First-principles data

| Formula | System | Theory | Average Bader charge of Hf [e] | Average Bader charge of Zr [e] | Average Bader charge of O [e] |
|---|---|---|---|---|---|
| polar Pca2₁ orthorhombic Hf0.5Zr0.5O2 | (011) film, -1% biaxial strain, one Hf16Zr16O64 SQS | r²SCAN+rVV10 | 2.73 | 2.69 | -1.36 |